Computed values

Compound  Space group  System  Functional  Remark  Result
HfSSe  P2/m  neutral Hfᵢ, supercell size: 24 atoms  PBE  -  theoretical widest band gap in the vicinity of the Fermi level 0.335 eV; theoretical energy gap between occupied and unoccupied states 0.000 eV
AlIn2Ga9N12  Cm  -  r²SCAN  doubtful: it includes the strain energy of another functional's geometry  formation energy from the elements -0.6 eV per atom
TiTaSi2  P-6m2  (010) surface, 4.4 Å film  vdW-DF-cx  -  WF 3.3 eV
ordered InP₀.₇₅As₀.₂₅  Amm2  -  PBEsol  -  length of lattice vector a 4.196 Å; lattice constant b 8.390 Å; c-axis lattice parameter 11.85 Å